DFT results

compound	space group	method	result
K3Ce2NpN6	C2/m	DFT-r2SCAN	nearest neighbours (Np–N) 2.13 Å; nearest neighbours (Ce–N) 2.39 Å; nearest neighbours (K–N) 2.90 Å
Mn5Co intermetallic	C2/m	DFT-r2SCAN	net moment 0.00 μB per atom
FePtCu2 intermetallic	Pmm2	DFT-r2SCAN	energy of formation -0.11 eV per atom
NbMo3Fe8	P3m1	DFT-r2SCAN	magnetisation 1.54 T; spin polarisation at Fermi level 3 %
CaGe2NbO7	C2	DFT-r2SCAN	elastic constant (C11) 238 GPa; elastic constant (C12) 99.0 GPa; elastic constant (C13) 106 GPa; elastic constant (C22) 164 GPa; elastic constant (C23) 122 GPa; elastic constant (C33) 185 GPa
scandium hafnium niobium nitride Sc3Hf4NbN8	R-3m	DFT-HSE06	calculated band gap 0.00 eV
RbNaMoF6	P-31c	DFT-HSE06	sizes of the largest moments within atomic spheres (Mo) 1.12 μB
YSc2Fe9 intermetallic	R-3m	DFT-r2SCAN	resistivity times mean free path along worst axis 22.3 ×10⁻¹⁶ Ω m²; spin polarisation of current 57 %